- α-cristobalite SiO2(101) with 4.9 single silanols per nm², those unreacted O-H bonds that were held in place (5 per cell) around the step O-SiH2I* + H2O → O-SiH2(OH)* + HI (earlier: SiH2I2 binds at O-H and loses I as HI), 1.6 nm² cell: finite-field PBEsol (remark: not checked against measurements; each bond is taken as a local mode) summed IR stretch intensity (before the step, E ⊥ surface) 36 km/mol
- Si(110), with one H on each top Si atom, those unreacted Si-H bonds that were held in place (11 per cell) around the step Si-H* + HfCl4 → Si-HfCl3* + HCl, 1.3 nm² cell: finite-field PBEsol (remark: not checked against measurements; each bond is taken as a local mode) summed IR stretch intensity (before the step, E ⊥ surface) 86 km/mol